## BeCuMn2 [P4/nmm]
r²SCAN+rVV10 results
net spin moment: 0.00 Bohr magnetons per atom

## Co2HfSi2 (112) [I4/mmm], no spin
r2SCAN results
vacuum work function: 4.69 eV